| crystal | symmetry | case | functional | result |
|---|---|---|---|---|
| tetragonal nickel aluminum telluride (Ni2AlTe) | P4/nmm | (001) surface | r²SCAN+rVV10 | surface energy σ 0.23 J/m² |
| tetragonal AgZnSbTe4 | I-4 | - | r²SCAN | magnetic moment 0.00 μ_B/atom |